A (110) film of InAs (about 9 Å thick) was studied in PBEsol, where its electron affinity equals 4.08 eV. Within PBE+D3, the (110) facet of cubic CsO4Cl (11.4 Å film) (remark: doubtful: the cells may differ in a second way, such as a distortion that only some of them made, so their differences needn't come from the stated change) is found to have an electron affinity of 1.70 eV. An atomically thin sheet of WSSe was studied in PW91 (remark: doubtful), where its electron affinity equals 4.26 eV. The (100) facet of CsLiTeO4 in I-4 (6.0 Å film) was studied in PBE, where its electron affinity equals 3.20 eV. Within PBE, the (010) facet of ordered Ga0.5Al0.5P in Pmc21 (13.4 Å film) is found to have an electron affinity of 4.08 eV. The (110) facet of ordered GaP0.5As0.5 in Pmc21 (3.4 Å film) was studied in RPBE, where its electron affinity equals 3.13 eV. The (11-20) facet of anti-CdCl2-type Cs2O (8.3 Å film) was studied in PBE, where its electron affinity equals 1.35 eV. In experiments on Cs2O (R-3m), the electron affinity is 0.6 eV. The (11-20) facet of CsKPtCl3Br3 in R3m (3.7 Å film) was studied in HSEsol, where its electron affinity equals 4.23 eV. An atomically thin sheet of Ge10SiCP12 was studied in PBEsol, where its electron affinity equals 4.51 eV. The (100) facet of ordered Hf0.5Zr0.5O2 in Pmmn (3.6 Å film) was studied in PBE, where its electron affinity equals 2.53 eV. Within PBE, a sheet of Pt2S3Te (remark: doubtful) is found to have an electron affinity of 4.61 eV. Within r²SCAN, the (10-10) surface of wurtzite InN in P63mc (12.2 Å film) is found to have an electron affinity of 4.87 eV. In experiments on InN (P63mc), the electron affinity is 5.8 eV (approximate). The (0001) facet of corundum-type In2O3 (9.7 Å film) was studied in revPBE+D3(BJ), where its electron affinity equals 4.77 eV. In the lab, In2O3 (Ia-3) shows an electron affinity of 4.5 eV. Within PBE, the (110) facet of rock-salt SnTe in Fm-3m (9.1 Å film) is found to have an electron affinity of 3.95 eV. Experimentally, SnTe (cubic, Fm-3m) has an electron affinity of 4.5 eV (298 K). The (010) facet of GeSi2N4 in P21/m (5.9 Å film) was studied in LDA, where its electron affinity equals 4.84 eV. An atomically thin sheet of 2H-WTe2 (3 layers) was studied in vdW-DF-cx, where its electron affinity equals 3.84 eV. The (100) facet of GeO2 in P43212 (5.0 Å film) was studied in HSE06, where its electron affinity equals 4.45 eV. An atomically thin sheet of P-AuBr (3 layers) was studied in LDA, where its electron affinity equals 3.78 eV. The (110) facet of Ta2O5 in Cmmm (3.7 Å film) was studied in PBE, where its electron affinity equals 3.92 eV. Measurements on Ta2O5 (phase not stated) find an electron affinity of 3.3 eV. Within HSE06@PBE, the (100) surface of K2PtH4 in I4/mmm (14.2 Å film) is found to have an electron affinity of 2.23 eV. Within LDA, an atomically thin sheet of ordered WS1.5Se0.5 in Cm (3 layers) (remark: doubtful) is found to have an electron affinity of 5.08 eV. Within PBE, the (010) facet of Li2CuO2 in Immm (5.6 Å film) is found to have an electron affinity of 3.48 eV. The (010) surface of Ca2SnO4 in Pbam (4.8 Å film) was studied in PBEsol, where its electron affinity equals 2.29 eV. The (110) facet of chalcopyrite BeSiN2 (5.8 Å film) was studied in rSCAN, where its electron affinity equals 3.14 eV. Within PBEsol, a sheet of HAlO2 is found to have an electron affinity of 1.36 eV. Within HSE06@PBE, the (110) facet of thortveitite-type In2Si2O7 (10.4 Å film) is found to have an electron affinity of 4.59 eV. A slab cut parallel to the (100) plane of LaSbTe (about 9 Å thick (on the ordered crystal's own axes)) was studied in PBEsol, where its electron affinity equals 4.22 eV. Within PBEsol, a slab cut parallel to the (001) plane of ZrSiO4 (about 13 Å thick, with S for the outermost O) is found to have an electron affinity of 4.63 eV. The (11-20) surface of AlInO3 in R3c (5.2 Å film) was studied in PBEsol, where its electron affinity equals 4.81 eV. Within PBEsol, the (001) facet of ordered Mg0.8Zn0.2O in Immm (7.5 Å film) is found to have an electron affinity of 3.05 eV. Within RPBE, the (110) surface of rock-salt CsF in Fm-3m (4.3 Å film) is found to have an electron affinity of 0.95 eV. Within r²SCAN, the (11-20) surface of rhombohedral BiAlO3 in R3c (8.0 Å film) is found to have an electron affinity of 3.35 eV.